Task: estimate the HSE06+D3(BJ) result for an isolated sheet of ordered PtS0.25SeTe0.75 (Pm) (2L).
Answer: calculated bandgap 0.00 eV

Q: What does HSE06 give for substitutional As on the S site (As_S) in ordered Cd0.25Zn0.75S0.5Te0.5 (P-4m2) (1/8 substitution) (remark: doubtful: it includes the strain energy of another functional's geometry)?
A: The substitution energy is 2.25 eV.

Q: What does r²SCAN+rVV10 give for substitutional Cr on the Zr site (Cr_Zr) (8-fold site) in D88 Zr5Si3 (1/20 substitution)?
A: The substitution energy is 1.63 eV.

Q: What does HSE06 give for the (001) N3 W1 Y1 surface (Cmcm) (9.0 Å thin film)?
A: The ⟨dNN⟩ is 1.918 Å, the z_max − z_min of the slab's atomic positions is 8.422 Å and the shortest interatomic distance is 1.753 Å.

Task: estimate the SevenNet-l3i5 (machine-learned potential) result for BaSnS3 (P4mm).
Answer: atomic volume 28.2 Å^3/atom

Task: estimate the PET-MAD-S 1.6 (machine-learned potential) result for KAg3Cl5F (Amm2).
Answer: max. Γ phonon freq. (computed cell) 295.1 cm-1

Q: What does r²SCAN give for Cs4BeP2 (R-3m)?
A: The hole eff. mass (directional harmonic avg.) is 1.304 mₑ.

Q: What does r²SCAN give for the (11-20) surface of MgHgZn2Te4 (P3m1) (4.4 Å film)?
A: The E_surf is 0.21 J m-2.